Relaxed structures from a DFT study of the aqueous cleavage of the Si-Si bond of SiH(OSiH3)2-SiH3 (a cluster model of silicon's native oxide) by water (helped by NH3); 3 further explicit waters

They can include metastable forms and fragments. Learned potentials proposed many of the starting structures.

The reactants' complex (21 H, 1 N, 6 O and 4 Si atoms, singlet), relaxed in B3LYP-D4 in a continuum of water:
32
pbc="F F F"
Si -1.7 1.999 2.665
O -1.651 0.838 1.478
Si -1.675 -0.807 1.293
O -0.131 -1.331 1.129
Si 1.451 -1.049 1.506
Si -2.908 -1.315 -0.634
O 3.254 0.822 -1.618
N 0.333 -2.719 -1.82
O 2.042 2.735 -0.04
O 0.675 -0.03 -2.38
O -0.427 1.974 -0.926
H -1.566 1.347 3.99
H -2.989 2.721 2.579
H -0.576 2.934 2.433
H -2.243 -1.392 2.534
H 1.643 0.387 1.82
H 1.822 -1.866 2.687
H 2.283 -1.437 0.348
H -2.394 -0.558 -1.801
H -2.835 -2.771 -0.924
H -4.331 -0.946 -0.406
H 2.905 1.546 -1.041
H 3.738 1.275 -2.324
H 0.124 -2.861 -0.829
H 1.194 -3.233 -2.015
H -0.409 -3.182 -2.349
H 1.113 2.503 -0.304
H 2.114 2.453 0.884
H 0.546 -1.001 -2.165
H 1.614 0.171 -2.174
H -0.904 1.613 -0.158
H -0.114 1.181 -1.437

The products' complex (21 H, 1 N, 6 O and 4 Si atoms, singlet), relaxed in B3LYP-D4 in a continuum of water:
32
pbc="F F F"
Si 1.465 1.768 -2.207
O 1.589 0.331 -1.425
Si 1.644 -0.414 0.049
O 2.331 0.673 1.092
Si 1.971 1.965 2.044
Si -0.188 -1.691 -3.353
O -0.882 -3.293 0.235
N -2.004 0.507 -0.055
O -2.504 1.189 2.674
O 0.202 -0.876 0.538
O -0.472 -0.585 3.085
H 2.299 1.726 -3.43
H 1.928 2.871 -1.327
H 0.052 2.017 -2.585
H 2.611 -1.521 -0.086
H 2.901 3.073 1.719
H 2.137 1.598 3.471
H 0.576 2.413 1.809
H -0.942 -2.6 -4.255
H 0.702 -2.501 -2.489
H -1.15 -0.927 -2.529
H -0.397 -3.749 -0.467
H -0.437 -2.403 0.313
H -2.349 0.843 0.87
H -1.102 -0.051 0.114
H -1.817 1.305 -0.669
H -1.81 0.525 2.925
H -3.328 0.852 3.056
H 0.617 -0.76 -4.181
H -2.711 -0.09 -0.495
H -0.741 -1.452 3.421
H -0.191 -0.743 2.135

An intermediate (21 H, 1 N, 6 O and 4 Si atoms, singlet), relaxed in B3LYP-D4 in a continuum of water:
32
pbc="F F F"
Si 0.659 3.501 -1.156
O 0.503 2.093 -0.341
Si -0.552 0.653 -0.753
O -1.617 -0.775 -1.134
Si -2.778 -0.824 -2.287
Si 1.307 -0.684 -1.298
O -1.36 -3.161 0.16
N -0.536 -1.571 2.356
O -1.203 0.69 0.821
O 2.232 -1.018 2.457
O 2.205 1.61 1.701
H -0.618 4.266 -1.195
H 1.687 4.332 -0.478
H 1.092 3.281 -2.564
H -1.233 1.458 -1.819
H -2.223 -0.585 -3.647
H -3.84 0.191 -2.05
H -3.401 -2.173 -2.269
H 1.232 -1.056 -2.744
H 2.645 -0.057 -1.098
H 1.319 -1.972 -0.548
H -0.666 -3.666 -0.288
H -1.427 -2.312 -0.35
H -0.897 -0.693 1.922
H -0.759 -2.343 1.693
H -0.854 1.442 1.323
H 0.498 -1.468 2.471
H -0.981 -1.737 3.262
H 2.639 -1.036 3.336
H 2.247 -0.064 2.185
H 3.083 1.88 1.395
H 1.598 1.797 0.937

An intermediate (21 H, 1 N, 6 O and 4 Si atoms, singlet), relaxed in B3LYP-D4 in a continuum of water:
32
pbc="F F F"
Si -1.089 -1.098 -3.203
O -0.577 0.435 -2.868
Si -0.189 1.538 -1.735
O -1.537 2.142 -1.045
Si -2.536 2.175 0.268
Si 1.226 2.408 2.091
O 0.719 0.771 -0.604
N -0.429 -1.491 0.853
O 0.291 -0.955 3.548
O 2.468 -1.22 -1.411
O 1.109 -3.432 -0.54
H 0.059 -1.902 -3.681
H -2.124 -1.023 -4.259
H -1.659 -1.719 -1.983
H 0.525 2.638 -2.395
H -2.526 3.537 0.848
H -2.086 1.192 1.281
H -3.907 1.836 -0.183
H 2.526 3.092 2.49
H 0.282 3.57 2.369
H 0.996 1.675 3.417
H 0.951 1.308 0.27
H -0.105 -0.654 0.334
H -0.169 -1.382 1.858
H 0.036 -2.324 0.43
H -1.446 -1.576 0.763
H 1.068 -1.435 3.878
H 0.582 -0.022 3.497
H 1.911 -0.473 -1.089
H 3.329 -1.098 -0.984
H 0.652 -3.822 -1.301
H 1.649 -2.692 -0.915
